Simulation summary

* Hg2ZnSSe2 (Cm): SevenNet-l3i5 (machine-learned potential) E_form -0.36 eV atom⁻¹
* ordered In0.125Ga0.875Se (P-42m): PET-OMat-S (machine-learned potential) E_form -0.42 eV atom⁻¹
* In5As3Sb2 (Cm): LAK (remark: doubtful: it includes the strain energy of another functional's geometry) E_form -0.36 eV atom⁻¹
* ordered Mg0.25Cd0.75O (Amm2): DFT-PBEsol E_form -1.41 eV atom⁻¹
* Mg2Zn4S3Te3 (Cm): DFT (r2SCAN) E_form -0.89 eV atom⁻¹
* Ti2Cr6CN3 (C2): DFT-PBEsol E_form -0.60 eV atom⁻¹
* Y4AlGaN6 (R3): DFT-PBE (remark: doubtful: it includes the strain energy of another functional's geometry) E_form -1.19 eV atom⁻¹
* IrCo3Ru2 (P-3m1): DFT-PBEsol E_form 0.14 eV atom⁻¹
* Mg2SnSiO6 (Cc): DFT (LDA) (remark: doubtful: it includes the strain energy of another functional's geometry) E_form -2.66 eV atom⁻¹
* Bi4Sb2Se6Te3, 2D sheet: DFT-PBE E_form -0.27 eV atom⁻¹
* ilmenite-type potassium metaantimonate: r2SCAN+D3(BJ) (remark: doubtful: it includes the strain energy of another functional's geometry) E_form -1.82 eV atom⁻¹
* ordered InP0.25As0.75 (Cm): DFT-PBE E_form -0.24 eV atom⁻¹
* Cd2BiSbGa2S8 (C2): DFT-PBEsol E_form -0.42 eV atom⁻¹
* ordered Ta0.75Nb0.25P (C2): DFT-PBEsol E_form -1.04 eV atom⁻¹
* rhombohedral germanium monotelluride: DFT-PBE (remark: doubtful: it includes the strain energy of another functional's geometry) E_form -0.07 eV atom⁻¹ [observed: formation enthalpy = -33.5 kJ/mol]
* germania (GeO2) (P6422): DFT (LDA) (remark: doubtful: it includes the strain energy of another functional's geometry) E_form -1.67 eV atom⁻¹ [observed: GeO2 (phase not stated): formation enthalpy = -138.7 kcal/mol (crystalline)]
* ordered CoGe0.25Si0.75 (Pm): PET-OMat-S (machine-learned potential) E_form -0.42 eV atom⁻¹
* Sn2PtS4Se2 (C2/m): r2SCAN+D3(BJ) E_form -0.55 eV atom⁻¹
* KNaY4Cu2S8 (Amm2): DFT-PBE (remark: doubtful: it includes the strain energy of another functional's geometry) E_form -1.68 eV atom⁻¹
* ordered PtGe0.125Si0.875 (Pm): DFT-PBEsol (remark: doubtful: it includes the strain energy of another functional's geometry) E_form -0.68 eV atom⁻¹
* Sn3S2Te2Se2, 2D sheet: PBE+D3 (remark: doubtful: it includes the strain energy of another functional's geometry) E_form -0.22 eV atom⁻¹
* SrZn3Cu2 (P6/mmm): DFT (r2SCAN) E_form -0.18 eV atom⁻¹
* Be6MnFeCo2Zn6 (I-42m): SevenNet-l3i5 (machine-learned potential) E_form -0.05 eV atom⁻¹
* Zr3Cu2Au2Pb2 (Amm2): SCAN (remark: doubtful: it includes the strain energy of another functional's geometry) E_form -0.35 eV atom⁻¹
* SnO2 (R32): MACE-MPA-0 (machine-learned potential) E_form -1.45 eV atom⁻¹ [observed: SnO2 (tetragonal, P42/mnm): formation enthalpy = -580.7 kJ/mol (298 K)]
* Sb2SeTe2 (R-3m), 2D sheet, 1 layer thick: SevenNet-0+D3(BJ) (machine-learned potential) E_form -0.10 eV atom⁻¹
* Bi3Sb3Se4Te5 (Cm): PBE+D3(BJ) E_form -0.26 eV atom⁻¹
* InGaAl2O6 (R3): r2SCAN+D4 E_form -2.63 eV atom⁻¹
* chalcopyrite cadmium silicon arsenide: PBE+D3 E_form -0.15 eV atom⁻¹ [observed: formation enthalpy = -74.5 kJ/mol]
* CeLaH4 (R-3m): LAK (remark: doubtful: it includes the strain energy of another functional's geometry) E_form -0.71 eV atom⁻¹
* K2TaNbO6 (R3m): DFT (r2SCAN) (remark: doubtful: it includes the strain energy of another functional's geometry) E_form -2.85 eV atom⁻¹
* ordered Zr0.5Ti0.5Si (Pmn21): AM05 (remark: doubtful: it includes the strain energy of another functional's geometry) E_form -0.94 eV atom⁻¹